Calculated properties

At the DFT (r2SCAN) level, BaCu2Ga2 (space group I4/mmm) shows a near-Fermi-level density of states (DOS, window half-width ≈ 0.2 eV) of 0.467 states/eV per atom, a directionally averaged bare plasma frequency of 5.314 eV, an in-plane Drude plasma frequency of 5.968 eV, an intraband plasma frequency ω_p (E ∥ c) of 3.670 eV, an orientationally averaged ρλ figure of merit of 12.94 10⁻¹⁶ Ω m² and a basal-plane ρλ of 10.35 10⁻¹⁶ Ω m².